Sc2PdAl6 (space group P-3m1, trigonal) by OFR2 → average DOS within approximately ±0.2 eV of the Fermi level 0.474 states/eV per atom
Mn4Pd4BiSb3 (space group P-43m) by HSE → calculated E_gap 0.00 eV
Cd2P2O7 (space group C2/m) by LDA → directional harmonic mean hole mass ⟨1/mh*⟩⁻¹ 1.474 m_e
TiV2SiC4 (space group Pmm2, orthorhombic) by PET-MAD-S 1.6 (machine-learned potential) → bulk modulus K 206 GPa
ordered Ba2Mg0.5Cd0.5 (space group P4/mmm, tetragonal) by WC+SOC → average DOS within approximately ±0.2 eV of the Fermi level 1.068 states/eV per atom
Cu2ScAlSe4 (space group I-42m, tetragonal), +1% (001) biaxial strain by r²SCAN → total energy per atom referenced to zero strain 1.019 meV/atom, average in-plane stress (σxx + σyy)/2 (tensile > 0) 0.713 GPa
AlAgSeS (space group P3m1, trigonal) by HSE → enthalpy of formation -0.73 eV/atom
BeCd2Se3 (space group P3m1, trigonal) by r²SCAN → volume per atom 24.8 A^3/atom